ordered TiS0.5Te1.5 [Pm], substitutional Bi on the Te site (site 2 of 3), sublattice concentration 1/12 / PET-OMat-S (machine-learned potential) (remark: doubtful: it includes the strain energy of another functional's geometry) / substitution energy 1.30 eV
Fe2CoAl4 [I4/mmm], neutral vacancy on the Co sublattice, 28 atoms per supercell, pure elements as reference / SevenNet-l3i5 (machine-learned potential) / formation energy 0.90 eV
ordered In0.5GaAl0.5Se3 [C2/c] / mBEEF / hole mass (harmonic mean over directions) 0.325 m_e
Sc2FeRuCo4C2 [I4/mmm] / DFT-r2SCAN / bulk modulus 200 GPa